Computed values

Within LAK, monoclinic Zr2Te5S in Pm (remark: doubtful: it includes the strain energy of another functional's geometry) is found to have a mixing energy relative to ZrS3 and ZrTe3 in the P21/m structure of 23.51 meV per atom.

Within LAK, monoclinic ZrTeS2 in Pm (remark: doubtful: it includes the strain energy of another functional's geometry) is found to have a mixing energy relative to ZrS3 and ZrTe3 in the P21/m structure of 105.7 meV per atom.